Cu2 Mg1 Si2 Sr1 (P-3m1, #164), tin on the magnesium site, 1 in 4 by DFT-PBEsol → ΔE$_{sub}$ 1.34 eV
F6 W1 Zn1 (R-3, #148), neutral tungsten vacancy, 32-atom cell by LDA+U → DOS within ~0.4 eV of E$_F$ 0.667 states/eV per atom
ordered Mg$_{0.25}$Hg$_{0.25}$Zn$_{0.5}$Se (I-42m, #121) by hybrid DFT (HSE06) → atomic volume 25.4 A^3/atom
perovskite YTiO$_3$ (Pnma, #62) by PBEsol+DMFT → largest lasting magnetic moment of any d shell in the paramagnetic regime 0.874 μB, max. d-shell μ$_{inst}$ 1.333 μB
Rh2 Ti2 Y1 (I4/mmm, #139), neutral titanium vacancy, 25-atom cell, from the pure elements by r2SCAN+D3(BJ)+SOC (remark: doubtful: it includes the strain energy of another functional's geometry) → formation enthalpy 2.78 eV
tungsten dichloride dioxide (WO$_2$Cl$_2$) (Cc, #9), atomically thin sheet, 2 layers by rVV10 (remark: doubtful) → hole effective mass (harmonic mean over directions) 1.976 m_e
zinc-blende indium phosphide by hybrid DFT (HSE06) → theoretical largest energy gap near the Fermi level 1.380 eV, theoretical energy separation between the highest filled and lowest empty states 1.380 eV; vs observed: band gap = 1.3 eV (sphalerite)
Mg2 Pd3 Sc3 (P6$_3$/mcm, #193), neutral scandium vacancy, 32-atom cell, from the pure elements by DFT (r2SCAN) → formation enthalpy 2.82 eV
C1 Fe2 Ru1 Sc1 (P4/mmm, #123) by PBEsol+DMFT → largest lasting magnetic moment of any d shell in the paramagnetic regime 0.918 μB, max. d-shell μ$_{inst}$ 1.950 μB
Au2 Cs3 I1 (P4/mmm, #123), zinc on the gold site, 12.5% Zn by TASK (remark: doubtful) → M$_{tot}$ per cell 1.001 μB
Ca3 N1 (P6$_3$/mcm, #193), oxygen on the nitrogen site, 1 in 6 by DFT-PBEsol → DOS within ~0.4 eV of E$_F$ 0.593 states/eV per atom
Al3 Mn1 Ni2 (P4/mmm, #123), thallium on the aluminum site (13-fold site), 1 in 12 by HISS → DOS within ~0.4 eV of E$_F$ 0.247 states/eV per atom, degree of spin polarisation around E$_F$ -0.84 %, M$_{tot}$ per cell 15.95 μB, max. atomic spin moment m$_s$ 4.338 μB
Cr1 W3 (Fm-3m, #225) by SevenNet-l3i5 (machine-learned potential) → polycrystalline shear modulus in the Voigt-Reuss-Hill approximation 62.74 GPa, modulus of elasticity (Hill average) 176.4 GPa, C11 362.9 GPa, C12 288.8 GPa, C44 89.33 GPa, Poisson's ratio ν$_H$ in the Hill approximation 0.406
Al1 Pt7 (Fm-3m, #225), mercury on the aluminum site, 1 in 4 by r2SCAN+SOC → DOS within ~0.4 eV of E$_F$ 0.913 states/eV per atom
Zr3Hf2TiGe2P (Amm2) by mBEEF → ΔH$_f$ -0.91 eV atom⁻¹
ordered Cd$_{0.5}$Zn$_{0.5}$S (Pmc2$_1$, #26) by r2SCAN+D3(BJ) → ΔH$_f$ -0.93 eV atom⁻¹
Br4 K1 O1 Os1 (C2/m, #12), atomically thin sheet, 2 layers by DFT (LDA) → E$_{vac}$ − E$_F$ 6.53 eV
(100)-oriented ordered Cd$_{0.6}$Zn$_{0.4}$Se$_{0.2}$Te$_{0.8}$ surface (Imm2, #44), 8.8 Å film by WC → electron affinity χ 3.64 eV
4Hb-tantalum diselenide, yttrium on the tantalum site (site 2 of 2), 1 in 12 by r2SCAN+rVV10 → DOS within ~0.4 eV of E$_F$ 0.509 states/eV per atom
Ga4 O7 Sr1 (C2/c, #15), phosphorus on the oxygen site (site 1 of 4), 1 in 14 by DFT (r2SCAN) → unit-cell parameter a 14.15 Å, unit-cell edge length b 9.563 Å, unit cell dimension c 5.606 Å, average distance from the impurity site to the 2 nearest atoms 2.230 Å, change in average atomic volume 6.482 %
(100)-oriented Ag2 Cu1 Se4 Sn1 surface (I-4, #82), 11.7 Å film by HSEsol → theoretical minimum direct band gap 0.262 eV
Au1 Mg1 Pt1 Sc1 (F-43m, #216), cadmium on the gold site, 1 in 16 by GAM → DOS within ~0.4 eV of E$_F$ 0.529 states/eV per atom
AuAgSb (F-43m) by hybrid DFT (HSE06) (remark: doubtful: it includes the strain energy of another functional's geometry) → ΔH$_f$ -0.03 eV atom⁻¹
(101)-oriented Mg5 Y1 surface (P4/mmm, #123), 16.7 Å film by hybrid DFT (HSE06) (remark: doubtful) → DOS within ~0.2 eV of E$_F$ 0.550 states/eV per atom